crystal	space group	case	method	remark	result
reaction CoCp(CO)2(g) + 2 SiH3N(CH3)2(g) → CoSi2(s) + CpH(g) + 2 HN(CH3)2(g) + 2 CO(g) + 3/2 H2(g)	-	-	ωB97M(2) with measured sublimation enthalpies and rev-vdW-DF2's formation energy of the solid	the same calculation in ωB97M-V missed its lab check	ΔH(298 K) of reaction 1.87 eV
H₃PO₄ attack on a Si(OH)₂F-OSi(OH)₃ cluster representing SiO₂ with Si–O bond rupture in aqueous medium	-	3 further explicit waters, etchant at 1 mol/L, an alternative to the lowest path found, associative path	PBE0-D3(BJ)/SMD//B3LYP-D4	this method missed its lab check	Δ‡G at 25 °C (greatest increase from the reactants or any preceding local minimum) 60.3 kJ mol⁻¹
reaction 1/2 [RhCl(PF3)2]2(g) + 1/4 [AlH(CH3)2]2(g) → Rh(s) + 1/2 Al(CH3)Cl2(g) + 2 PF3(g) + 1/2 CH4(g)	-	-	ωB97M(2) with measured sublimation enthalpies	the same calculation in ωB97M-V missed its lab check	ΔH(298 K) of reaction -0.08 eV
amorphous Ga₂O₃ (a-Ga₂O₃)	-	O atom (neighbours Ga at 1.83 Å (which has 4 O), Ga at 2.01 Å (5 O), Ga at 2.10 Å (5 O); 2.22 Å from the defect) at an O vacancy (charge +2; the missing O was bonded to 3 Ga; nearest metals Ga at 1.8 Å, Ga at 2.5 Å, Ga at 2.5 Å, Ga at 2.5 Å and Ga at 3.1 Å)	r2SCAN with a full core hole	such values missed their lab check; a learned potential made the glass; includes a lasting rearrangement of the glass	defect-induced shift of the same atom's O K-edge onset -0.24 eV; O K-edge XAS centroid shift vs. the same atom in the defect-free structure -0.56 eV
GaAs(110) slab, initially bare, with Cl surface coverage of 11.8 atoms per square nanometre	-	removal of one surface atom as AsCl3(g), 1.35 nm² cell	rev-vdW-DF2//r2SCAN+rVV10	not checked against measurements; a rebuilt layer, which a real surface needn't reach; an upper bound	minimum removal energy over the sites sampled, any ligands coming from the surface 2.53 eV
tungsten	Im3̄m	random substitution of tungsten by argon, 3.0 per 100 lattice sites	DFT-PBEsol	-	typical Ar–Ar NN distance 5.20 angstrom; typical nearest-neighbor distance from Ar to W 2.65 angstrom; typical W–W NN distance 2.70 angstrom
tungsten mononitride	Pm3̄m	argon interstitial (Arᵢ), most stable site, Ar takes a site of N and pushes that atom out, Ar next to 4 W and 9 N, host N displaced off the lattice sites	DFT-r2SCAN	rough, from a coarse k-mesh	relaxation volume ΔV_rel 16.8 Å^3
amorphous In-Ga-Zn-O (In:Ga:Zn = 10:1:1)	-	mean spectrum of 56 random O atoms, defect-free, 1 eV broadening, energy scale calibrated to ZnO's measured peak	r2SCAN with half a core hole	not checked against measurements; a learned potential made the glass	σ_peak (O K-edge absorption, 1st of 2 peaks) 0.98 Mb; cross section at the 2nd of 2 maxima in the O K-edge NEXAFS 0.86 Mb
Cu(C₁₀H₈N₂)(H₂O)₄²⁺ (aq)	-	octahedral, doublet, ligand bound by 2 ring N; ligand, in any protonation state: 2,2′-bipyridine	ωB97M-V/SMD//B3LYP-D4 with no outer waters	-	energy of the highest occupied molecular orbital -9.382 eV; LUMO energy (may be a diffuse state) -0.699 eV; implicit solvation energy -730.8 kJ mol⁻¹; electric dipole moment μ (centre-of-mass origin) 5.29 D
clean (0001) surface of hexagonal La₂O₃	-	O atom (in C5H7O2; bonded to C, and to 2 La of the surface) of reacted acetylacetone (enol) (split into C5H7O2 (on La) and H (on O)), coverage 0.83 per nm²	r2SCAN on r2SCAN+rVV10 geometries	other products may be lower; a little less sure, as it converged slowly	QTAIM charge of O in the presence of the core hole, including the hole's charge -0.76 e; screening electrons gained by the adsorbate with the core hole (Bader count, which overstates charge transfer) 0.16
the gas-phase dissociation YCl3(thf)⁺ → YCl3⁺ + THF	-	thf: tetrahydrofuran	ωB97M-V//ωB97X-D3(BJ)	not checked against measurements	D(0 K) 2.51 eV
the reaction CH2CHCH* → CHCHCH* + H* on Al-terminated Ni2Al3(10-11)	-	-	harmonic transition-state theory on optB88-vdW//rev-vdW-DF2	the same calculation in rev-vdW-DF2 missed its lab check on barriers	log10 of the forward rate coefficient in s⁻¹ at 200 °C 3.4; log10 of the forward rate coefficient in s⁻¹ at 300 °C 5.1; log10 of the forward rate coefficient in s⁻¹ at 400 °C 6.3; log10 kb (s⁻¹ per site, unit coverages) at 300 °C 1.2
the reaction SiH4* → SiH3* + H* on Mo(321) precovered with 6.3 I per nm²	-	1.11 nm² cell	RPBE//rev-vdW-DF2	-	ETS − E(separately adsorbed products) 0.97 eV; transition-state energy referenced to the vapor-phase reactant -0.20 eV
gallium nitride	-	fluorine-iron pair (F_N–Fe_Ga), charge +1, spin 2, about Cs symmetry, nucleus: Ga with 4 N at 1.92 to 1.96 Å, 3.21 Å from the atom with the most spin, mean of 2 alike	DFT-HSE06	the isotropic part lacks core polarization	⁶⁹Ga A-tensor eigenvalue of least magnitude 11.8 MHz; gallium-69 hyperfine parameter along the principal axis of second-strongest coupling 12.6 MHz; gallium-69 hyperfine parameter along the principal axis of strongest coupling 15.6 MHz
bixbyite indium oxide	Ia3̄	substitutional sodium impurity at the indium site (Na_In), on the In site with 6 O neighbours at a mean 2.19 Å, net spin 1 μB at charge +1 and 0 μB at charge 0	DFT-r2SCAN	the same atoms are lower as another defect; such barriers missed their lab check, and real ones can be far lower	classical barrier to electron trapping by the defect in charge state +1, from configuration-coordinate curves 0.00 eV
PtSSe (S-Pt-Se from the bottom) on GaS bilayer in AbbA CaB stacking	-	sites lettered from the bottom, anions in capitals, strained to a common lattice	optB86b-vdW	not checked against measurements	Ev vs. top-surface vacuum level -5.356 eV; E_CBM − E_vac (top side) -4.234 eV